DFT results

hexagonal MoSSe [P-6m2], applied [1-100]–[11-20] shear of +1.8% by HSE06@PBE → theoretical E_g (direct) 1.480 eV
α-OSn, -0.8% isotropic strain within the (001) plane by rSCAN → N(E) within ~0.2 eV of E_F 0.032 states/eV per atom
cubic O6Pb2TiZr [Fm-3m] by r2SCAN → directionally averaged hole effective mass (harmonic mean) 0.470 mₑ
orthorhombic ordered Sn0.4Si0.1Ge0.5 [Imm2], under uniaxial strain of +3% in the [010] direction by rev-vdW-DF2 → N(E) within ~0.2 eV of E_F 0.123 states/eV per atom, E_strain 5.237 meV atom⁻¹, uniaxial stress σ (positive in tension) 1.966 GPa
monoclinic Ni2RuSi4W [Pm], external pressure of 6 GPa by PBEsol → N(E) within ~0.2 eV of E_F 0.368 states/eV per atom
tetragonal AlInO3 [I4/mcm] by PBE → ΔE_f -2.1 eV per atom
monoclinic B6NP5 [Cm], applied [100]–[010] shear of +4.5% by r2SCAN → theoretical E_g (direct) 2.105 eV
Y3Cu2 [P63/m], +1% biaxial strain in the (11-20) plane by PBEsol → unit-cell edge length c 4.796 angstrom, D_calc 5.628 g cm⁻³, average nearest-neighbor distance 2.754 angstrom, minimum first-shell distance around Y 2.835 angstrom, longest Y bond length in the first coordination shell 3.629 angstrom, ε_⊥ (normal to the (11-20) plane) -1.334 %
rhombohedral As3CsHgO6 [R3], -1% isotropic strain within the (0001) plane by TPSS → theoretical band gap 1.8 eV
orthorhombic Ba2O6SnTi [Amm2] by PBEsol → lowest q = 0 optical phonon frequency ν_opt (minus sign if imaginary) 95.03 cm-1, mean high-frequency relative permittivity 5.116, polarization-averaged long-wavelength refractive index 2.262
GaAlSb2 [Cm], +1.6% uniaxial strain along [001] by LDA → E_strain 1.515 meV atom⁻¹, uniaxial stress σ (positive in tension) 1.107 GPa
cubic Cl6TeTl2 [Fm-3m], under uniaxial strain of +2% in the [001] direction by PET-MAD-S 1.6 (machine-learned potential) → lowest q = 0 optical phonon frequency ν_opt (minus sign if imaginary) -46.66 cm-1